La8As4Se3S (R-3m) by r²SCAN → ħω_max 25 meV